Crystal & Space group & Case & Functional & Remark & Result \\
\hline
tetragonal V2Ir3 & I4/mmm, No. 139 & - & AM05 & - & average DOS within approximately ±0.2 eV of the Fermi level 1.482 states/eV per atom \\
YAuAl2 & Cmcm & - & r2SCAN+SOC & - & average DOS within approximately ±0.2 eV of the Fermi level 0.287 states/eV per atom \\
CaZrCu2 & P4/mmm & - & hybrid DFT (HSE06) & - & average DOS within approximately ±0.2 eV of the Fermi level 0.820 states/eV per atom \\
Heusler TiRu2Al & Fm-3m & - & DFT (LDA) & - & average DOS within approximately ±0.2 eV of the Fermi level 0.891 states/eV per atom; mean Fermi speed 3.513 10⁵ m/s \\
cubic MgHfIrAl & F-43m, No. 216 & at the lattice parameters of MgHfIrGa & BLYP & - & average DOS within approximately ±0.2 eV of the Fermi level 0.351 states/eV per atom; mean Fermi speed 3.597 10⁵ m/s \\
tetragonal Co2PtNi & I4/mmm, No. 139 & biaxial ε∥ = -2%, (100) plane & rMS-RPBEl & - & average DOS within approximately ±0.2 eV of the Fermi level 0.791 states/eV per atom; mean Fermi speed 3.799 10⁵ m/s; spin polarisation of the electronic states near the Fermi level -60.74 %; highest spin moment of any atom 1.977 Bohr magnetons \\
Ag5Sn & C2 & -3% biaxial strain in the (100) plane & DFT (PBEsol) & - & average DOS within approximately ±0.2 eV of the Fermi level 0.262 states/eV per atom; direction-averaged in-plane stress σip (positive for tension) -4.303 GPa \\
hexagonal MgLaCu2 & P6_3/mmc, No. 194 & - & DFT (PBEsol) & - & average DOS within approximately ±0.2 eV of the Fermi level 0.818 states/eV per atom; Hill shear modulus 20.08 GPa; VRH Young's modulus 54.72 GPa; c11 95.70 GPa; c12 48.20 GPa; c13 60.77 GPa \\
tetragonal PdB & P4/nmm, No. 129 & - & TM & doubtful: the k-mesh, or the interpolation on it, may be too coarse & average DOS within approximately ±0.2 eV of the Fermi level 0.270 states/eV per atom; mean Fermi speed 4.566 10⁵ m/s \\
orthorhombic Sc2AgGa3 & Pmm2, No. 25 & under 8 GPa pressure & DFT (PBEsol) & - & average DOS within approximately ±0.2 eV of the Fermi level 0.546 states/eV per atom \\
trigonal Pd3SeS5 & P3m1, No. 156 & - & rVV10 & doubtful & average DOS within approximately ±0.2 eV of the Fermi level 0.389 states/eV per atom \\
cubic Ti6IrBi & Pm-3, No. 200 & - & r2SCAN+SOC & - & average DOS within approximately ±0.2 eV of the Fermi level 0.976 states/eV per atom \\